Cr_Zr in free-standing monolayer 1T-ZrS₂; HSE06 (remark: depends on the cell's size; a hybrid suits the metal reservoir poorly; a lower bound, as the guest's own compounds aren't counted; not checked against measurements); formation energy of the neutral defect under Zr-rich conditions, with μ_Cr referenced to bcc Cr 4.11 eV; formation energy of the neutral defect under S-rich conditions, with μ_Cr referenced to bcc Cr -1.18 eV
non-crystalline In–Ga–Zn oxide with [In]:[Ga]:[Zn] = 3:1:2, In atom (with a share of the trapped electrons; neighbours O at 2.05, 2.18, 2.23 and 2.25 Å; nearest metal In at 2.88 Å; 5.35 Å from the defect) at interstitial H (charge -1; as a hydroxyl; nearest metals Zn at 2.3 Å, Zn at 2.5 Å, In at 2.8 Å, In at 2.8 Å and Zn at 2.9 Å); HSE06 on r2SCAN geometries (remark: such values missed their lab check, which had only other elements; a learned potential made the glass; it may ionize in a larger cell; metals trap two of the electrons, and in HSE06 such forms are almost never as stable as charge +1; the sign means little, as η is near 1); nuclear quadrupole interaction constant C_Q(¹¹⁵In) -259 MHz; quadrupolar asymmetry parameter η_Q 0.87
IrAl in Pm-3m, randomly placed Ir atoms on Al sites, 2.8 per 100 lattice sites, or 6% of the Al sites; PBEsol (remark: a cell changed shape, which a film might not allow); d_min(Al–Al) 2.77 angstrom; shortest Al–Ir distance 2.43 angstrom; d_min(Ir–Ir) 2.56 angstrom
amorphous Al₂O₃ with 7.2 OH per 100 Å² of surface, reaction [C6H5N]H* + Mo(NtBu)2(NMe2)2 → [C6H5N]Mo(NtBu)2(NMe2)* + HNMe2 (Mo(NtBu)2(NMe2)2 = bis(tert-butylimido)bis(dimethylamido)molybdenum) at a full inhibitor layer of aniline (bound by aniline + OH* → C6H6N* + H2O; 4.5 per nm²), less one molecule per cell,, 1.11 nm² cell; ωB97M-V//r2SCAN+rVV10 (remark: not checked against measurements; one patch of a glass that a learned potential made; the slab has a lower form); energy of the transition state with respect to the separated reactants 1.42 eV; energy of the adsorbed products relative to the separated reactants 1.06 eV; reaction energy including product desorption, relative to the separated reactants 0.88 eV
clean GaN(000-1)-2×2 with Ga adatoms, neutral Zn atom on Ga's site, 1.05 nm² cell; r2SCAN+rVV10 (remark: the polar slab has an unscreened field); mean length of the Zn atom's bonds to the host (in an adatom's place) 2.06 Å; bond length averaged over all bonds from a second-atomic-layer Zn atom to the host lattice 2.11 angstrom; mean length of the Zn atom's bonds to the host (in the fourth atomic layer) 2.02 Å; average Zn–host bond length for Zn in the sixth atomic layer 2.01 angstrom
Ruddlesden-Popper-type Ca₂SnO₄, stress-free, space group Pbca, the ideal Ruddlesden-Popper cell's axes a ≤ b; LDA (remark: not checked against measurements); mean interoctahedral B–X–B bond angle 145.5 degrees; max. cell-angle deviation from 90° 2.0 degrees
dissociation of adsorbed cyclo[C(CH₃)(SiCl₂)CHCHCHCH] into adsorbed MeCp and SiCl₂ on the Si-terminated (011) surface of PtSi (lattice parameters b < a < c); RPBE//rev-vdW-DF2 (remark: not checked against measurements); ΔE_rxn (species adsorbed separately) 0.08 eV
wz-GaN, (0001) film at -2% biaxial strain, uniform polarization reversal through the layered hexagonal structure; LDA (remark: not checked against measurements); transition-state energy for polarization switching, relative to the initial polar state 710.8 meV per formula unit
α-cristobalite SiO2(101) with 4.9 single silanols per nm², reaction O-GaMe2* + H2O + H2O → O-GaMe(OH)* + CH4 + H2O (co-reactant's ligand exchange; following O-H* + GaMe3 → O-GaMe2* + CH4; the grafted Ga is bonded to one O and one OH of the surface), 1.63 nm² cell; ωB97M-V//r2SCAN+rVV10 (remark: r2SCAN+rVV10 missed its lab check on barriers); energy barrier measured from the adsorbed state 1.38 eV; E_TS − E(separated reactants) -0.07 eV; reverse activation barrier measured from the adsorbed final state 1.98 eV
AlClI adsorbed on Al/Sc-terminated Al3Sc(111); rev-vdW-DF2; net QTAIM charge on the adsorbate -0.57 e; work function change upon adsorption at one adsorbate per 1.16 nm² 0.44 eV; largest harmonic frequency of the adsorbed species 503 cm^-1
elemental silicon, zinc–aluminum defect pair (Zn_{Si}–Al_{Si}), charge 0, spin 1/2, about Cs symmetry, nucleus: Si with 4 Si at 2.36 to 2.37 Å, 3.82 Å from the atom with the most spin, mean of 2 alike; PBEsol on HSE06 geometries (remark: the cell is far too small for this state); net unpaired spin inside the atomic Voronoi polyhedron 0.014 electrons
CH₂C(CH)OH(ads) → CH₂C(CH)O(ads) + H(ads) on the Ni(111) surface; harmonic transition-state theory on rev-vdW-DF2 (remark: this method missed its lab check on barriers); log10 k_f(200 °C) in s⁻¹ 4.4; log10 k_f(300 °C) in s⁻¹ 5.9; log10 k_f(400 °C) in s⁻¹ 7.0; log10 of the reverse rate coefficient in s⁻¹ per surface site at 300 °C, for unit coverages of the reacting species 6.3
gas-phase dissociation TaO(OMe)2 → Ta(OMe)2 + O; CCSD(T)//ωB97X-D3(BJ) (remark: not checked against measurements; a ground state's spin is unsure); BDE(0 K) 7.69 eV
wurtzite AlN with Ga on 33.3% of the cation sites, stress-free, one quasi-random Al32Ga16N48 cell; HSE06 on r2SCAN+rVV10 geometries (remark: this method missed its lab check); calculated energy gap (counting any defect levels) 4.75 eV
single substitutional Sn impurity in the surface plane of Rh(110); rev-vdW-DF2 (remark: this method missed its lab check on pure metals; reference state: run without spin, though it may be magnetic); ΔE_seg (this site minus the equivalent site at 5.2 Å depth) -1.85 eV
one N atom replacing one O atom in amorphous In-Ga-Zn oxide (In:Ga:Zn atomic ratio 1:2:1), at an O site originally bonded to Ga at 1.84 Å, Zn at 1.92 Å, In at 2.10 Å; HSE06 (remark: a learned potential made the glass; not checked against measurements, and a related check on crystals missed; the RPA puts such levels lower in energy; one site in one model; includes a lasting rearrangement of the glass); E_CBM - E(+/−) 1.09 eV